DFT results

monolayer SnSe in the SnS structure, under +4% uniaxial strain along the zigzag direction, armchair lattice constant fixed, relaxed from a polar initial structure by r2SCAN+rVV10 (remark: not checked against measurements) => a$_{armchair}$ 4.481 angstrom, unit-cell length along the zig-zag direction 4.343 angstrom, thickness t between the top and bottom planes of atoms 2.85 angstrom, off-center displacement of the metal ions along the armchair axis 0.399 angstrom, in-plane component of the 2D polarization 293 pC/m, mean effective charge of a metal cation over its polar off-centre shift 4.5 e
monolayer SnTe in the SnS structure, under -2% uniaxial strain along the zigzag direction, armchair lattice constant fixed, relaxed from a polar initial structure by PBEsol (remark: not checked against measurements; it has no polar well) => a$_{armchair}$ 4.473 angstrom, unit-cell length along the zig-zag direction 4.384 angstrom, thickness t between the top and bottom planes of atoms 3.18 angstrom, off-center displacement of the metal ions along the armchair axis 0.001 angstrom, armchair component of the 2D stress (tension taken as positive) -0.58 N/m, σ_2D along the zigzag direction (tensile > 0) -1.03 N/m